Calculated properties

When a neutral Hf-on-Ti antisite in HfTiN2 [R-3m] (28-atom cell, from the pure elements) is calculated with HSE (remark: doubtful: it includes the strain energy of another functional's geometry), the E_form is 0.04 eV.

We ran GGA-PBEsol on a neutral Sc-site vacancy (6-fold site) in Sc₃C₂Sb [P6₃/mmc] (36-atom cell, from the pure elements) and found that its E_form is 8.44 eV.

We ran PBEsol+D3(BJ) on neutral interstitial Cu in Zn₇HgS₄Te₄ [P3m1] (48-atom cell, from the pure elements) (remark: doubtful: it includes the strain energy of another functional's geometry) and found that its E_form is 1.44 eV.

We ran r2SCAN+rVV10 on a neutral Ni-on-Cu antisite in LaYNiCu [Amm2] (24-atom cell, from the pure elements) and found that its E_form is -0.25 eV.

We ran r2SCAN+D3(BJ)-ATM on a neutral K interstitial in KAs4O6Br [P6/mmm] (36-atom cell, from the pure elements) (remark: doubtful: it includes the strain energy of another functional's geometry) and found that its E_form is 1.12 eV.

We ran r2SCAN+D3(BJ)-ATM on a neutral Se vacancy in TeSe2 [C2] (24-atom cell, Te-rich) and found that its E_form is 1.15 eV.

We ran PET-OMAD-S (machine-learned potential) on neutral interstitial H in WLi₂F₆ [P3̄1m] (27-atom cell, from the pure elements) and found that its E_form is 2.05 eV.

When a neutral Sn-site vacancy (next to 1 Ge and 3 Si) in ordered Sn₀.₁₂₅Ge₀.₃₁₂₅Si₀.₅₆₂₅ [P1] (32-atom cell, from the pure elements) is calculated with PET-OMat-S (machine-learned potential), the E_form is 1.41 eV.

We ran r2SCAN+SOC on a neutral In-on-Te antisite in Bi₂InPd₇Te₂ [I4/mmm] (24-atom cell, from the pure elements) (remark: doubtful: it includes the strain energy of another functional's geometry) and found that its E_form is -0.09 eV.

When a neutral C-on-Al antisite in Ta5WAl2C4 [P-3m1] (48-atom cell, from the pure elements) is calculated with GGA-PBEsol, the E_form is 4.10 eV.

When a neutral Pt vacancy (site 2 of 4) in Sc2Pt9Zn [P4/mmm] (24-atom cell, from the pure elements) is calculated with r²SCAN, the E_form is 1.75 eV.

We ran HSE on a neutral Se-site vacancy (site 4 of 4) in Ge₈S₃Se₄Te [Pm] (32-atom cell, from the pure elements) (remark: doubtful: it includes the strain energy of another functional's geometry) and found that its E_form is 2.35 eV.